Simulation summary

When bis(ethylcyclopentadienyl)ruthenium adsorbed on a full inhibitor layer of trimethoxy(phenyl)silane (bound by SiPh(OMe)3 + H* → SiC8H11O2* + CH4O; 2.1 per nm²) on amorphous SiO2 film surface with an areal OH density of 4.1/nm² (1.45 nm² periodic slab, gas held at 10 Pa) is calculated with transition-state theory on HSE06-D3(BJ)//r2SCAN+rVV10 (remark: not checked against measurements; one patch of a glass that a learned potential made; the slab has a lower form; with estimated vibrations), the log10 θeq of the intact molecule at 250 °C, neglecting reactions is -7.8.
When the vacancy-vacancy pair (V_N–V_B) in BN (No. 216) (+2 charge state, spin-1, near-C_3v symmetry) is calculated with PBEsol on HSE06 geometries, the spin population summed over all B atoms is 0.04 electrons and the spin population summed over all N atoms is 1.96 electrons.
When a B substitutional on O in ZnInGaO4 (No. 160) (Wyckoff 3a site with 3 Ga neighbours, mean distance 1.91 Å, under the most favourable growth conditions, Δμ_B = -2.19 eV and Δμ_O = -3.07 eV relative to the elemental phases) is calculated with r2SCAN with HSE06 band edges (remark: a lower state may be missing; an unsure finite-size correction; not checked against measurements), the defect formation energy at the valence band maximum (q = +5) is -5.91 eV.
We ran r2SCAN+rVV10 on Cl-adsorbed Mo(100) (θ = 1.3 Cl/nm², initially adsorbate-free surface) (A = 0.79 nm² per surface cell) (remark: a rebuilt layer, which a real surface needn't reach; r2SCAN+rVV10's magnetism here may be an artefact; this method missed its lab check on level shifts) and found that its φ is 4.35 eV and its change in work function from the unmodified surface is 0.20 eV.
We ran RPBE//rev-vdW-DF2 on dissociation of adsorbed CH3C(CH2)CH3 into CH3C(CH2)CH2* and H* on Si-terminated Mo3Si(110) and found that its transition-state energy relative to the gas-phase reactant is 0.93 eV.
We ran DFT-r2SCAN on Si on Hf's site next to interstitial O in HfZrO4 (Pc) (polar orthorhombic phase, Hf and Zr in alternate (001) planes, charge 0, C1 symmetry, local vibrational mode: the only one, mainly a stretch of O-O) (remark: its lab check passed, but had no case like this; the structure may be metastable in r2SCAN) and found that its isotopic shift in harmonic frequency when the defect's ¹⁶O is replaced by ¹⁸O is -29.9 1/cm and its isotopic shift in harmonic frequency on substituting ¹⁸O for ¹⁶O at a site 1.43 Å from the defect's O is -25.5 1/cm.
When the reaction HfCp(NMe2)3 → C11H22HfN3* + H* (by C-H scission; HfCp(NMe2)3 = (cyclopentadienyl)tris(dimethylamido)hafnium) at a full inhibitor layer of aniline (bound by aniline → C6H6N* + ½ H2; 1.9 per nm²) on bare Ru(0001) slab (1.57 nm² periodic slab, gas held at 10 Pa) is calculated with transition-state theory on optB88-vdW//r2SCAN+rVV10 (remark: not checked against measurements; assumes that the H is carried off; with estimated vibrations), the log10 of the net rate per site in s⁻¹ at 150 °C, ignoring competing reactions is -0.9, the log10 of the net rate per site in s⁻¹ at 250 °C, ignoring competing reactions is -2.1 and the log10 of the net rate per site in s⁻¹ at 350 °C, ignoring competing reactions is -2.8.
When D022 VNi3 (No. 139) (Fuchs–Sondheimer p = 0, no grain-boundary scattering, averaged over orientations) is calculated with r2SCAN + a Boltzmann size-effect model (remark: not checked against measurements; its bulk resistivity comes from a calculation that missed its lab check), the resistivity of a 5 nm wide square wire at 295 K is 37.8 μΩ cm, the resistivity of a 10 nm wide square wire at 295 K is 25.4 μΩ cm, the resistivity of a 20 nm wide square wire at 295 K is 19.2 μΩ cm and the resistivity of a 50 nm wide square wire at 295 K is 15.5 μΩ cm.
When the reaction O-H* + InMe3 → O-InMe2* + CH4 (first ligand exchange) on hydroxylated anatase-phase TiO2 (001), terminal OH site density 4.7 per nm² (lateral cell area of 1.28 nm²) is calculated with ωB97M-V//r2SCAN+rVV10 (remark: r2SCAN+rVV10 missed its lab check on barriers; other bonds change too), the Ea,rev (from adsorbed products) is 1.63 eV.
When the iridium (211) surface with adsorbed NH2 (lateral cell area: 1.09 nm²) is calculated with rev-vdW-DF2, the mean energy of formation per adsorbate from NH3(g) and H2(g) at 12.8 per nm² is -0.15 eV.
When Hdmap adsorbed on Ni(111) (Hdmap: 1-dimethylamino-2-propanol) is calculated with rev-vdW-DF2, the shortest N–Ni bond length between adsorbate and surface is 2.14 Å, the d(C–C) in the adsorbate is 1.52 Å, the C-O bond length of the adsorbed species is 1.43 Å and the length of the longest C-N bond within the adsorbed species is 1.50 Å.
When one Nb atom on free-standing graphene with a divacancy whose 4 rim atoms are replaced by O (where it lands) is calculated with r2SCAN+rVV10, the QTAIM charge of Nb is 1.54 e, the Nb magnetic moment (Hirshfeld) is 2.00 μ_B, the N↑ − N↓ is 3 μ_B, the nearest-neighbor Nb–O distance is 2.03 Å and the nearest-neighbor Nb–C distance is 2.10 Å.